DFT results

With r²SCAN+rVV10, we obtain for Li2 O6 Pb1 Te1 (Pnn2, orthorhombic) an enthalpy of formation of -1.52 eV per atom. With HSEsol, we obtain for As16 B1 In15 (I4̄3m, cubic) a theoretical band gap Eg of 0.50 eV. With r2SCAN, we obtain for the (0001) Mo2 N1 Os2 surface (P6₃/mmc, hexagonal) (slab: large) a nitrogen adsorption energy calculated with the r²SCAN functional of -1.36 eV, an oxygen adsorption energy calculated with the r²SCAN functional of -0.59 eV and a nitrogen adsorption energy minus oxygen adsorption energy with the r2SCAN meta-GGA functional of -0.77 eV. Calculations on As7 Hg1 Na1 O18 (R3m, rhombohedral) with r²SCAN+rVV10 yield a theoretical band gap Eg of 3.09 eV. Calculations on the (021) Ag13 Cu4 I15 Te3 surface (Pmm2, orthorhombic) with r²SCAN+rVV10 yield a γ_surf of 0.22 J/m². Calculations on Li2TlCa4InO8 (P2) with r²SCAN+rVV10 yield a V/N of 12.4 A^3/atom. Calculations on Ca5Ni4V6O24 (I4122) with r²SCAN+U+rVV10 (remark: the magnetic order is undecided) yield a maximum magnetic moment on an individual atom of 1.68 μ_B, a Js of 0.00 T and a ferromagnetic stabilization energy relative to the lowest competing magnetic order of -1 meV per magnetic atom. With r2SCAN, we obtain for Ga2 Ir1 Ru1 (P4/mmm, tetragonal) a magnetic moment per atom of 0.00 μB/atom.